Calculated properties

TaHfK₂O₆ (space group #225), Cs_{K}, on 1 of 8 sublattice sites by r2SCAN meta-GGA -> a 8.169 Å, average of the 12 shortest interatomic distances from the doping site 2.948 Å, ΔV/V (per-atom volumes) 1.051 %
MoTiN₂ (space group #194) by r2SCAN meta-GGA -> a 2.862 Å, c-axis lattice parameter 11.11 Å